formula, symmetry, case, theory, remark, result
SrCaTe2(110) surface, No. 123, slab thickness = 16.2 Å, LDA, -, ionization potential 4.7 eV
BeTeO4, I-4, "B substituting for Be, 1 in 5", mBJ, -, M_tot per cell 0.926 μB; maximum spin magnetic moment on a single atom 0.036 μB
Ce2NAs(11-20) surface, No. 166, slab thickness = 3.8 Å, r2SCAN, -, E_surf 1.0 J/m2
LuF3(10-10) surface, No. 164, slab thickness = 6.7 Å, PBEsol, -, ionization potential 8.7 eV
Sr3NbTi2O9, No. 123, -, PBE, -, mean density of states in a window of roughly ±0.4 eV centred on EF 0.182 states/eV per atom
Hg2AsI, R3m, "sheet, 3 layers", r2SCAN+D4, doubtful, WF 3.6 eV
InScN2(11-20) surface, No. 156, slab thickness = 7.1 Å, PBEsol, -, average distance from each atom to its closest neighbor 2.055 angstrom; film thickness measured between the outermost atomic centers 5.446 angstrom; minimum atomic pair distance r_min 2.008 angstrom
Ge3Si3N8, No. 44, "B incorporated on the Si sublattice (B_Si) (6-fold site), 1/6 substitution", PBE, -, M_tot per cell 0.998 μB; maximum spin magnetic moment on a single atom 0.282 μB
SnMoS4, P-6m2, "Bi substituting for Sn, 1 in 4", PBE+D3(BJ), -, lattice constant a 3.382 angstrom; unit-cell edge length c 11.91 angstrom; average of the 6 shortest interatomic distances from the doping site 2.656 angstrom; relative change in volume per atom 1.301 %
ZnGe2O5, No. 63, -, PBE, -, Voigt–Reuss–Hill shear modulus 62.59 GPa; Hill Young's modulus EH 166.8 GPa; frequency of the highest optical mode at Γ in the computed cell 805.0 cm^-1; isotropic Poisson ratio (VRH) 0.333; longitudinal acoustic velocity (polycrystalline average) 6.796 km/s; isotropic aggregate VS 3.403 km/s
GeSi4C(010) surface, No. 44, slab thickness = 5.5 Å, revPBE, -, mean density of states in a window of roughly ±0.2 eV centred on EF 0.343 states/eV per atom
B20 PtAl, -, "neutral H interstitial (H_i), 32 atoms/cell", r2SCAN, -, mean density of states in a window of roughly ±0.4 eV centred on EF 0.104 states/eV per atom